Simulation summary

We ran r²SCAN+D3(BJ) on H (#194) (at 4 GPa) (remark: doubtful: two programs disagree under rVV10) and found that its V/N is 6.4 Å3/atom.
When BaHfBi2O8 (#12) is calculated with r2SCAN meta-GGA, the formation enthalpy is -1.86 eV/atom.
When SnPb3SSe3 (#25) is calculated with DFT (PBEsol), the mass density is 7.654 g/cm^3, the average nearest-neighbor distance ⟨d_NN⟩ is 2.896 angstrom, the cell parameter a is 4.242 angstrom, the lattice constant b is 8.488 angstrom, the length of lattice vector c is 6.080 angstrom and the mean interatomic distance between selenium and its 6 nearest neighbouring atoms is 3.025 angstrom.
When SrMgAsO4F (C2/c) (on the lattice of CaMgAsO4F) is calculated with r2SCAN meta-GGA, the computed minimum direct band gap is 5.344 eV.
When Zn7Rh2 (#162) is calculated with DFT (PBEsol), the V/N is 13.7 Å3/atom.
When Y3Sc3RhSi2 (#189) is calculated with PET-MAD-S 1.6 (machine-learned potential), the V/N is 22.5 Å3/atom.
When AlB2P3 (#156) (at 12 GPa) is calculated with r2SCAN meta-GGA, the lowest zone-centre optic mode frequency (negative when imaginary) is 107.5 1/cm.
When LuRuSn (#129) (in the LaRuSn lattice) is calculated with DFT (PBEsol), the N(E) within ~0.2 eV of E_F is 0.730 states/eV per atom, the intraband plasma frequency ω_p (isotropic average) is 3.213 eV, the basal-plane Drude plasma energy ħω_p is 3.294 eV, the c-axis unscreened plasma energy is 3.045 eV, the directionally averaged resistivity–mean free path product is 18.32 10⁻¹⁶ Ω m² and the ρλ figure of merit for basal-plane transport is 17.58 10⁻¹⁶ Ω m².